DFT results

N$_2$H$_4$* → NH$_2$NH* + H* on Cp-precovered Ru(0001) (1.3 Cp/nm²), 1.59 nm² cell by RPBE//rev-vdW-DF2 (remark: the clean surface's cell may differ in width) → TS energy shift, covered minus clean surface, gas-referenced 0.30 eV
the reaction H2* → 2 H* on Mo(110) precovered with 1.1 PhEt per nm², 1.75 nm² cell, PhEt: ethylbenzene by RPBE//rev-vdW-DF2 (remark: the clean surface's cell may differ in width) → TS energy shift, covered minus clean surface, gas-referenced 0.03 eV
reaction AlH3(N(CH3)3)* → AlH3* + N(CH3)3* on Al-terminated θ-CuAl2(001) precovered with 2.2 acac per nm², 1.83 nm² cell, acac: acetylacetonate by rev-vdW-DF2 (remark: this method missed its lab check on clean surfaces' barriers; the layer has a lower arrangement that the search missed; the surface itself rearranges; the layer rearranges into a higher form than its reference, and a lower one may exist; only an estimate, as no saddle converged; the clean surface's cell may differ in width) → TS energy shift, covered minus clean surface, gas-referenced 0.58 eV
reaction Rh(C2H4)2(Cp)* + O* → Rh(cyclo[CCHCHCHCH])(C2H4)2* + OH* on Rh(111) precovered with 10.2 O per nm², 1.57 nm² cell by RPBE//rev-vdW-DF2 (remark: it binds differently on the clean surface; the clean surface's cell may differ in width) → TS energy shift, covered minus clean surface, gas-referenced 1.21 eV
surface reaction SiH$_4$(ad) → SiH$_3$(ad) + H(ad) on the Si termination of C54-TiSi$_2$(111) in the presence of 8.8 preadsorbed Br atoms per nm², 1.36 nm² cell by r²SCAN+rVV10//rev-vdW-DF2 (remark: the same calculation in rev-vdW-DF2 missed its lab check on clean surfaces' barriers; the layer has a lower arrangement that the search missed; the barrier may be too high, as the path starts above the reactants' lowest state; the surface itself rearranges; counts from the reactant's rearranged layer; the top may be too high, as its layer is in a higher form than the reactant's; the search may have missed a lower arrangement of the layer; may include a further rebuilding of the surface; the layer is metastable; the clean surface's value is doubtful) → TS energy shift, covered minus clean surface, gas-referenced 1.29 eV
the reaction H2* → 2 H* on Ir(111) precovered with 7.8 CH per nm², 1.03 nm² cell by optB88-vdW//rev-vdW-DF2 (remark: the same calculation in rev-vdW-DF2 missed its lab check on clean surfaces' barriers; a stray imaginary mode, so a lower structure may lie near; the saddle is mainly another motion than the bond's breaking; the clean surface's value is doubtful) → TS energy shift, covered minus clean surface, gas-referenced 0.18 eV
splitting of surface-bound SiH$_4$ into adsorbed SiH$_3$ and one hydrogen adatom on the silicon-terminated (112) face of tetragonal MoSi$_2$ precovered with 12.1 oxygen atoms per square nanometer, 1.24 nm² cell by rev-vdW-DF2 (remark: this method missed its lab check on clean surfaces' barriers; the layer has a lower arrangement that the search missed; the barrier may be too high, as the path starts above the reactants' lowest state; the surface itself rearranges; the layer rearranges into a higher form than its reference, and a lower one may exist; may include a further rebuilding of the surface; it binds differently on the clean surface) → TS energy shift, covered minus clean surface, gas-referenced 0.64 eV
the reaction (Cp)* → cyclo[CCHCHCHCH]* + H* on Si-terminated CoSi2(111) precovered with 2.0 Co(Cp) per nm², 1.49 nm² cell by rev-vdW-DF2 (remark: this method missed its lab check on clean surfaces' barriers; the clean surface's cell may differ in width) → TS energy shift, covered minus clean surface, gas-referenced -0.02 eV